HSE run on substitutional carbon defect (C_Si) near the Al2O3-on-SiC interface (4H polytype, (0001) plane), 1.0 Å into 4H-SiC from interface 1, the Si face (0001) against Al2O3, site bonded to 3 C + 1 O (remark: one site in one model) finished: net spin moment, q = -2 = 0.00 μ_B, shortest bond distance from the C atom, to a neighboring C, charge state -2 = 1.652 Å, IAO charge of the C atom, charge state -2 = -0.23 e